Simulation summary

[DD-r²SCAN] 4H-SiC in P63mc, B on C's site next to interstitial C, in its lowest form at each charge (remark: not checked against measurements): relaxation volume of the defect with charge -1, electron chemical potential at the VBM = 15.4 Å3, relaxation volume in charge state -1 with the Fermi level at the conduction band minimum = 14.9 Å3, strain derivative of the defect formation energy, dE_f/dε, for biaxial tension in the (001) plane, q = -1, EF at the VBM = -405 meV/%, minimum ∂E_form/∂ε over orientations, uniaxial tension along [100] with lateral relaxation, charge state -1, Fermi level at Ev = -198 meV/%, maximum strain derivative of the defect formation energy over orientations, uniaxial tension along [100], charge state -1, Fermi level at the VBM = -88 meV/%